First-principles data

a-InGaZnO4 obtained at a quenching rate of 3 K ps⁻¹, O atom (neighbours Ga at 1.91 Å (which has 5 O), Ga at 1.92 Å (5 O), Zn at 1.94 Å (4 O); 2.79 Å from the defect) at an O vacancy holding one H (charge +1; as H on metal; the missing O was bonded to 1 Ga and 3 Zn; nearest metals Ga at 1.8 Å, Zn at 1.9 Å, Zn at 2.9 Å, Zn at 3.1 Å and Ga at 3.3 Å)
functional: HSE06 ΔSCF on r²SCAN geometries
remark: not checked against measurements; a learned potential made the glass; includes a lasting rearrangement of the glass; without the cell's charged background, about 0.2 eV higher per unit of positive charge
O 1s binding energy relative to the average for oxygen in the defect-free film: 0.29 eV